Calculated properties

Calculations on SSeSn (space group P3m1, no. 156) with HSE03 yield a theoretical minimum vertical band gap of 1.419 eV.